{"formula": "free-standing (011) slab of antipolar orthorhombic (Pbca) ZrO2 with 3 cation layers", "case": "indexed on a 10.1 × 5.3 × 5.1 Å cell, bare", "xc": "one-shot HSE06 on r2SCAN+rVV10 orbitals and geometries", "remark": "not checked against measurements; the film left that phase as it relaxed, and what it became depends on the search; the k-mesh can miss a band edge", "ionization energy averaged over both surfaces [eV]": 7.92, "electron affinity referenced to the mean vacuum level of the two surfaces [eV]": 2.41, "computed band gap (counting any surface states) [eV]": 5.51}
{"formula": "a free-standing (001) film of 6 cation layers cut from monoclinic (P21/c) HfO2", "case": "with 1 × (O replaced by 2 Cl) on each face per 26 Å² cell", "xc": "one-shot HSE06 on r2SCAN+rVV10 orbitals and geometries", "remark": "this method missed its lab check; the k-mesh can miss a band edge", "ionisation energy I from bulk Ev (mean of top and bottom faces) [eV]": 9.13}
{"formula": "freestanding Hf0.5Zr0.5O2 membrane with (111) faces and 5 cation layers, derived from the polar oIII polymorph (Pca2_1)", "case": "polar axis c, Hf and Zr in alternate planes, 1×2 cell, with 1 × (F⁻ added on the positive face and O replaced by F on the negative face) per 91 Å² cell", "xc": "one-shot HSE06 on r2SCAN+rVV10 orbitals and geometries", "remark": "this method missed its lab check; the k-mesh can miss a band edge", "ionisation energy from the bulk band edge (polarisation's positive face) [eV]": 7.92, "ionisation potential from the bulk valence band maximum at the negatively polarised face [eV]": 8.49}